[GGA-PBEsol] IrCo₁₁ [#187]: unit-cell edge length a = 2.509 Å, c-axis lattice parameter = 23.89 Å
[r²SCAN] MgHgF₂ [#166]: unit-cell edge length a = 3.128 Å, density = 6.379 g/cm3, average nearest-neighbor distance = 2.297 Å, average bond length from Hg to its 12 closest atoms = 3.372 Å
[r²SCAN] CsRhSe2 [R3m]: unit-cell edge length a = 3.901 Å, c-axis lattice parameter = 23.37 Å, density = 6.370 g/cm3, average nearest-neighbor distance = 2.780 Å, minimum interatomic distance = 2.542 Å
[r²SCAN] Cd7ZnS8 [Imm2], Hg substituting for Cd (site 3 of 4), 1 in 14: unit-cell edge length a = 7.795 Å, lattice parameter b = 10.70 Å, c-axis lattice parameter = 7.766 Å, mean distance between the dopant and its 6 nearest neighbours = 2.763 Å, relative variation of the volume per atom = 0.801 %